First-principles data

Calculations on As5In6P (Cm) with DFT (PBEsol) (remark: doubtful: it includes the strain energy of another functional's geometry) yield a formation energy from the elements of -0.18 eV per atom.
With PET-OMat-S (machine-learned potential), we obtain for CoNi6PtSi8 (Pm) a formation energy from the elements of -0.51 eV per atom.
Calculations on In2Sc3AlN6 (Cm) with DFT (PBEsol) yield a formation energy from the elements of -1.15 eV per atom.
Calculations on FeOCl-type BrNZr with PBE+D3(BJ) yield a formation energy from the elements of -1.78 eV per atom.